Computed values

HISS gives interstitial N near the interface of amorphous HfO2 on amorphous InGaZn4O7 (0.6 Å into the amorphous HfO2 from interface 2, bonded to 3 O at charge +5, bonded to 1 Hf + 1 In + 1 O + 1 Zn at charge -1) (remark: one site in one model; includes a wider rearrangement of the stack; not converged with the cell's size; its depth differs with its charge; the same calculation in HSE06 missed its lab check) a (+5/+4) charge transition level above the a-InGaZn4O7 VBM of 1.44 eV, a (+4/+3) charge transition level above the a-InGaZn4O7 VBM of 1.93 eV and a (+3/+2) charge transition level above the a-InGaZn4O7 VBM of 2.58 eV.
rev-vdW-DF2 predicts that the band of the Si-H stretch of SiH bonded to two Cl and Si (one mode per cell) at the reacting site after the step SiHCl3(g) → SiHCl2* + Cl* (at the two atoms of one dimer (bare Si and bare Si)) on otherwise Cl-covered Si(001)-2×1 (2.4 nm² cell) (remark: the product may have lower forms) has an average length of the bonds undergoing the stretching vibration of 1.489 Å.
ωB97M-V/SMD//B3LYP-D4 gives the aqueous cleavage of the Ge-O bond of Ge(GeH3)3-OH (a cluster model of germanium) by water (3 further explicit waters, in pure water, associative path) (remark: this method missed its lab check; the change with temperature is unreliable) a maximum Gibbs energy rise from the reactants or any minimum to a later transition state at 80 °C of 115.9 kJ mol⁻¹, a per-bond log10 TST rate (rate in s⁻¹) in water alone at T = 80 °C of -4.3, a maximum Gibbs energy rise from the reactants or any minimum to a later transition state at 160 °C of 129.1 kJ mol⁻¹ and a per-bond log10 TST rate (rate in s⁻¹) in water alone at T = 160 °C of -2.6.
PBEsol on r2SCAN geometries gives a knocked-on arsenic atom in ordered In0.5Ga0.5As (CuAu-ordered zinc blende structure, bonded to 2 Ga and 2 In, 144-atom cell at 0 K, kicked about 3° off [-1-1-1], 2° from pointing at a bonded neighbour, on a line that passes 0.1 Å from the In atom 2.6 Å ahead, one trajectory after a recoil of 11.9 eV) (remark: not checked against measurements) a stored energy of the relaxed damage of 4.10 eV.
ωB97M-V//r2SCAN+rVV10 gives the ligand transfer F* + AlCl(CH3)2 → CH3* + AlFCl(CH3), which hands CH3 to a top Ga atom (originally bonded to 3 F and 2 O; already with 1 CH3 in place of as many F) on fluorinated β-Ga2O3(010), with 11.6 F per nm² (1.37 nm² cell) (remark: not checked against measurements; the surface is metastable, as it has a lower form) an E(most strongly bound state found) − E(separated reactants) of -3.50 eV.
PBEsol on HSE06 geometries predicts that N_O–Al_La in hexagonal La2O3 (charge +2, spin 1/2, on the O site with 4 La at a mean 2.39 Å, about C1 symmetry, nucleus: La with 7 O at 2.32 to 2.78 Å, 3.54 Å from the atom with the most spin) has a local spin population from Voronoi analysis of 0.006 electrons.
RPBE gives one Pt adatom on the Rh(111) surface biaxially compressed by 3% (remark: not checked against measurements) an Ea for hopping along the fast-diffusion direction of 0.171 eV.
DD-RSH-CAM gives potassium on the zinc site in GaInO<sub>4</sub>Zn (R3m) (remark: the carriers may be the host's own; a charge may not be stable; the host's gap may be too wide; this method missed its lab check) a (+1/0) thermodynamic transition level above the valence band edge of 1.75 eV and a donor ionization energy (+1/0) of 2.74 eV.
r2SCAN+rVV10 predicts that one Kr atom in amorphous Sc2O3 network (at one cell's bottleneck, in a ring of 5 Sc and 5 O atoms, centred 1.29 Å from the nearest atom of the undisturbed glass, closest contact Kr to O 2.54 Å, at the transition state) (remark: a learned potential made the glass; bonds of the glass change; a lower path may be missing) has a Bader charge on Kr of -0.02 e, a maximum displacement magnitude among the glass matrix atoms of 1.58 Å and a distortion energy of the glass matrix of 3.94 eV.
rev-vdW-DF2 gives the reaction PH3* → PH2* + H* on Co/Si-terminated CoSi2(110) (remark: this method missed its lab check) a forward barrier Ea,fwd, referenced to the adsorbed reactant of 0.79 eV and an apparent activation energy relative to the gas-phase reactant of -0.59 eV.
optB86b-vdW on r2SCAN geometries predicts that vacancy-mediated In diffusion on the N sublattice in TiTaN2 (No. 141) (an ordered alloy) (remark: the same calculation in r2SCAN missed its lab check) has a diffusion activation energy at constant vacancy concentration of 1.44 eV.
transition-state theory on PBEsol gives an individual Pd adatom at the Pt(111) B-step with triangular microfacets (remark: the same calculation in r2SCAN+rVV10 missed its lab check on barriers) a jump rate per path parallel to the step at its foot, 25 °C of 3700 s⁻¹, a jump rate per path parallel to the step at its foot, 100 °C of 210000 s⁻¹, a jump rate per path parallel to the step at its foot, 250 °C of 2.1e+07 s⁻¹ and a jump rate per path parallel to the step at its foot, 400 °C of 2.6e+08 s⁻¹.
DD-PBE0 on HSE06 geometries gives Be on C's site in 4H-SiC (P63mc) (4H polytype, charge +3, spin 1/2, on the quasi-cubic site of C, about C1 symmetry, nucleus: Si with 3 C at 1.85 to 1.88 Å, with the most spin) (remark: the isotropic part lacks core polarization) an isotropic HFCC of ²⁹Si of -141 MHz and an A_dip(²⁹Si) (A∥ = A_iso + 2A_dip) of -26.4 MHz.
PBEsol gives the band of the rock of CH3 bonded to O (mixed with the O-C stretch of CH3 bonded to O; 5 modes per cell) at the reacting site after the step O-H* + O-Hf(OMe)3* → (O)2Hf(OMe)2* + MeOH (earlier: Hf(OMe)4 monomer binds at O-H and loses OMe as MeOH) on a-SiO2 surface at a coverage of 4.1 OH/nm² (1.5 nm² cell) (remark: not checked against measurements; one small patch, and a learned potential made the glass; the product may have lower forms; rough, from few k-points) an IR intensity per cell summed over both in-plane directions of 240 km/mol.
PBEsol on r2SCAN geometries predicts that Ir_Al in Ta2AlC (No. 194) (remark: not checked against measurements) has an Ir impurity formation energy, referenced to bulk Ir and bulk Al of 0.39 eV.
PBE0-D3(BJ)//ωB97X-D3(BJ) predicts that the gas-phase abstraction W((CH3)3CN)2(N(CH3)2)2 + CH3 → W((CH3)3CN)2(CH3NCH2)(N(CH3)2) + CH4 (remark: the same calculation in ωB97M-V missed its lab check on transition metals' reaction enthalpies) has a ΔH of reaction at 298 K of -65.6 kJ mol⁻¹.
DD-PBE0 on HSE06 geometries predicts that Be on Al's site next to Li on Al's site in wurtzite AlN (P63mc) (charge -1, spin 1, about C1 symmetry, nucleus: Al with 4 N at 1.85 to 1.92 Å, 3.09 Å from the atom with the most spin) has a local spin population from Voronoi analysis of -0.001 electrons.
LAK on r2SCAN geometries gives a Zn atom (bonded to 5 O; 3.06 Å from the defect) at an O vacancy with one H 2.9 Å away (charge -1; as H on metal; the missing O was bonded to 1 In, 1 Ga and 2 Zn; the metals nearest to the vacant site are Ga at 1.7 Å, In at 1.9 Å, Zn at 2.2 Å, Zn at 2.3 Å and In at 3.6 Å) in amorphous multicomponent oxide with In, Ga and Zn cations in a mole ratio of 3:2:1 (remark: such values missed their lab check; a learned potential made the glass; it may ionize in a larger cell; metals trap two of the electrons, and in HSE06 such forms are almost never as stable as charge +1) a ⁶⁷Zn quadrupolar coupling constant C_Q of -11.5 MHz.
LAK on r2SCAN geometries predicts that an In atom (with a share of the trapped electrons; neighbours O at 2.11, 2.15, 2.17 and 2.23 Å; nearest metal In at 2.93 Å; 2.76 Å from the defect) at interstitial H (charge -1; as a hydroxyl; nearest metals In at 2.5 Å, In at 2.7 Å, In at 2.8 Å, Ga at 2.8 Å and Ga at 2.9 Å) in amorphous multicomponent oxide with In, Ga and Zn cations in a mole ratio of 10:1:1 (remark: such values missed their lab check, which had only other elements; a learned potential made the glass; it may ionize in a larger cell; metals trap two of the electrons, and in HSE06 such forms are almost never as stable as charge +1) has a ¹¹⁵In nuclear quadrupole coupling constant (C_Q) of -161 MHz and an asymmetry ηQ of the quadrupole coupling tensor of 0.79.
r2SCAN+rVV10 with HSE06 band edges predicts that Ta_i in orthorhombic Sb2S3 (in the growth that favours it most, with chemical potentials relative to the elements of -2.56 eV for Ta) (remark: a lower state may be missing; an unsure finite-size correction; not checked against measurements) has a formation energy E_f of the defect with charge +5 for a Fermi level at the top of the valence band of -2.55 eV and a formation energy with the Fermi level at midgap of 2.02 eV.
r2SCAN+rVV10 predicts that polar orthorhombic (Pca21) HfO2 with S on 6.25% of the anion sites (stress-free, Hf32O60S4 cell, single domain, axis 1 the long one and 3 along the polarization as counted from fluorite) (remark: not checked against measurements) has a stiffness coefficient C11 of 382 GPa, a stiffness coefficient C22 of 354 GPa, a stiffness coefficient C33 of 345 GPa, a stiffness coefficient C23 of 130 GPa, a stiffness coefficient C13 of 113 GPa and a stiffness coefficient C12 of 174 GPa.
HSE06 predicts that interstitial C near the SiO2/4H-SiC interfaces on both polar faces (model 3) (4.8 Å into the amorphous SiO2 from interface 1, the Si face, (0001), of 4H-SiC against SiO2, bonded to 1 O + 1 Si at charge +2, bonded to 1 O + 2 Si at charge -2) (remark: one site in one model; shallow levels aren't counted; includes a wider rearrangement of the stack; the defect moves or rebonds away from this site; its depth differs with its charge) has a trap charge state in equilibrium with EF at Ev of 4H-SiC of 2 e and a most stable charge state when EF lies at the CBM of 4H-SiC of 0.00 e.
r2SCAN gives an O atom (bonded to 2 Ga and 1 Zn; 1.77 Å from the defect) at interstitial H (charge -1; as a hydroxyl; nearest metals Zn at 2.4 Å, Ga at 2.6 Å, Zn at 2.6 Å, Ga at 2.6 Å and Zn at 3.0 Å) in amorphous Ga-Zn mixed oxide with a molar Ga-to-Zn ratio of 1:2 (remark: not checked against measurements; a learned potential made the glass; metals trap two of the electrons, and in HSE06 such forms are almost never as stable as charge +1; without the cell's charged background, about 0.2 eV higher per unit of positive charge; with the core hole its sign may differ) an O 1s XPS binding energy shift (initial-state approximation) referenced to the mean of all O sites in the defect-free film of 0.29 eV and a ΔEB(O 1s, initial state) with respect to the same site in the defect-free cell of 0.16 eV.
HSE06 on r2SCAN geometries gives ZnTe:Na (F-43m, [Na] = 1.1×10²¹ cm⁻³, 6.25% of the Zn sublattice) (periodic array of neutral dopants, at the undoped r2SCAN+rVV10 lattice, no spin-orbit coupling) (remark: this method missed its lab check) a calculated carrier-induced bandgap shift at matched hole density (undoped host, uniform neutralising background) of -0.010 eV, an increase in the absorption threshold energy on adding the same number of holes to the undoped host in jellium of 0.460 eV, a m*_opt (undoped host + jellium, same hole concentration) of 0.533 m0 and an unscreened free-carrier plasma energy of the dopant-free host under p-type jellium doping to the same carrier concentration of 1.70 eV.
r2SCAN+rVV10 gives a gain peak (mostly the C-C stretch of CH bonded to two C and Ru) in the infrared difference spectrum (after less before, reacting groups only, field normal to the surface, 20 cm-1 line width) of the step RuCp2 → Ru(C5H5)* + C5H5* on bare Mo(110) (1.1 nm² cell) (remark: such values missed their lab check in r2SCAN+rVV10; the product may have lower forms) an ω_harm of 1131 cm⁻¹.
rev-vdW-DF2 gives CHCOH adsorbed on Al/Cu-terminated η2-CuAl(001) (axes b < c < a) a change in zero-point energy upon adsorption of 0.08 eV, a q_Bader(ads) of -1.43 e, a change in work function due to adsorption of one adsorbate per 1.23 nm² of 0.07 eV and a top harmonic vibrational frequency of the adsorbed species of 3532 cm⁻¹.
DD-r2SCAN + one-dimensional multiphonon theory with HSE06 coupling predicts that Mo_i in sapphire (Al2O3) (net spin 2 μB at charge +2 and 1 μB at charge +1) (remark: from an extrapolated curve; other routes probably dominate; such values missed their lab check badly, and real capture can be far faster) has a direct multiphonon electron capture cross-section at room temperature, charge state +2 of 1.3e-23 cm².
r2SCAN+rVV10 gives a C atom (bonded to 3 H and Al; one of 2 alike) of intact adsorbed AlMe2(OiPr) on clean GaAs(110) surface (coverage 0.74 per nm²) a minimum C–H bond length of 1.09 Å, a distance from C to its farthest bonded H neighbor of 1.10 Å, a C–Al bond length of 1.97 Å and a z coordinate relative to the highest non-hydrogen atom of the slab without adsorbate of 3.1 Å.
LAK on r2SCAN geometries gives the monoclinic β polymorph of Ga2O3 (C2/m) with Ga-site Lu doping (site fraction 4.17%, dopant density 1.6×10²¹/cm³) (periodic array of neutral dopants, site beside 6 O, at the undoped r2SCAN lattice, site symmetry m, no spin-orbit coupling) (remark: not checked against measurements) a doped-to-undoped conduction band velocity ratio at the filling level for one electron per dopant, corrected for supercell band folding of 1, a conduction-band spectral weight after unfolding, at the energy one electron per impurity atom would reach of 96 %, a Lu-derived fraction of the conduction band (CB) at the nominal Fermi level for one electron per impurity of 0.8 % and a fraction of the conduction band on the replaced host atom prior to doping, at the filling level for one electron per dopant of 2.1 %.
HSE06 on r2SCAN geometries predicts that an In atom (bonded to 5 O and 1 H; to 6 O without the defect; 2.11 Å from the defect) at interstitial H (charge -1; as H on metal; nearest metals Ga at 1.7 Å, In at 2.1 Å, Ga at 2.5 Å, Ga at 3.1 Å and Ga at 3.4 Å) in amorphous In-Ga oxide (In:Ga = 1:2) (remark: such values missed their lab check, which had only other elements; a learned potential made the glass; usually not the lowest form at this charge) has a ¹¹⁵In nuclear quadrupole coupling constant (C_Q) of -300 MHz.
r2SCAN predicts that an O atom (bonded to 3 Ga; 2.75 Å from the defect) at an O vacancy holding one H (charge +1; as H on metal; the missing O was bonded to 1 In and 2 Ga; nearest metals Ga at 2.0 Å, In at 2.1 Å, Ga at 3.0 Å, Ga at 3.1 Å and Ga at 3.6 Å) in amorphous In-Ga mixed oxide with a molar In-to-Ga ratio of 1:5 (remark: such values missed their lab check; a learned potential made the glass) has a ¹⁷O QCC (C_Q) of 4.50 MHz and an asymmetry ηQ of the quadrupole coupling tensor of 0.62.
HSE06 on r2SCAN geometries gives an O atom (of a hydroxyl; neighbours Ga at 1.92 Å (which has 4 O), Zn at 2.05 Å (3 O), Zn at 2.28 Å (5 O); H at 1.008 Å; 1.01 Å from the defect) at interstitial H (charge -1; as a hydroxyl; nearest metals Ga at 2.3 Å, Zn at 2.4 Å, Ga at 2.5 Å, Ga at 2.5 Å and Zn at 2.7 Å) in amorphous Ga-Zn mixed oxide with a molar Ga-to-Zn ratio of 2:1 (remark: such values missed their lab check; a learned potential made the glass; metals trap two of the electrons; includes a lasting rearrangement of the glass; the sign means little, as η is near 1) a ¹⁷O QCC (C_Q) of 3.68 MHz and an asymmetry ηQ of the quadrupole coupling tensor of 0.94.